| formula | case | theory | remark | result |
|---|---|---|---|---|
| slab model of the orthorhombic Pca21 Hf0.5Zr0.5O2 (011) surface (free-standing, 4 cation layers) | polarization along the c axis, alternating Hf/Zr layers, per 37 Å² surface cell: 3 adsorbed H2O per side, 1 H⁺ moved from the positive to the negative side | r2SCAN+rVV10 | not checked against measurements | mean bond length of H2O bound to 1 cation (at the polarization's negative face) 2.41 Å; mean Bader charge of H2O bound to 1 cation (at the polarization's negative face) 0.01 e |
| t-ZrO2 (100) slab in vacuum (P42/nmc, 8 cation layers) | Miller indices referred to a 3.6 × 3.6 × 5.2 Å cell, 2 H2O adsorbed per 37 Å² surface cell on each side | r2SCAN+rVV10 | not checked against measurements | mean bond length of H2O bound to 1 cation (at the surface) 2.30 Å; mean Bader charge of H2O bound to 1 cation (at the surface) 0.00 e |
| a free-standing (001) film of 6 cation layers cut from tetragonal (P42/nmc) HfO2 | indexed on a 3.6 × 3.6 × 5.2 Å cell, with 2 H2O taken up on each face per 25 Å² cell | r2SCAN+rVV10 | not checked against measurements; the film left that phase as it relaxed, and what it became depends on the search; sensitive to the arrangement of H | mean bond length of H2O bound to 1 cation (at the face with the lower vacuum level) 2.40 Å; mean Bader charge of H2O bound to 1 cation (at the face with the lower vacuum level) 0.01 e |
| free-standing rs-MgO(100) (bulk space group Fm-3m, thickness of 8 cation layers) | (2×2) cell, 4 HF(ads)/35 Å² on each side | r2SCAN+rVV10 | not checked against measurements; it may have no barrier to the lower form; sensitive to the arrangement of H; only metastable | mean bond length of H2O bound to 1 cation (at the face with the higher vacuum level) 1.98 Å; mean Bader charge of H2O bound to 1 cation (at the face with the higher vacuum level) 0.00 e |
| freestanding (0001)-oriented α-Al2O3 (corundum structure, R-3c) film 8 cation layers thick | Miller indices referred to a 4.8 × 4.8 × 13.0 Å cell, 3 H2O adsorbed per 20 Å² surface cell on each side | r2SCAN+rVV10 | not checked against measurements | mean bond length of H2O bound to 1 cation (at the surface) 2.02 Å; mean Bader charge of H2O bound to 1 cation (at the surface) -0.06 e |
| suspended 8-cation-layer-thick TiO2 membrane cut parallel to the (100) plane of anatase (I41/amd) | (2×1) cell, 7 HF(ads)/72 Å² on each side | r2SCAN+rVV10 | not checked against measurements | mean bond length of H2O bound to 1 cation (at the surface) 2.07 Å; mean Bader charge of H2O bound to 1 cation (at the surface) 0.10 e; mean Bader charge of OH3 bound to no cations (at the surface) 0.81 e |